DFT results

Calculations on zinc-blende SiGe (F-43m) with DFT (LDA) (remark: doubtful: it includes the strain energy of another functional's geometry) yield a relative total energy (Cm phase taken as zero) of -2.33 meV atom⁻¹.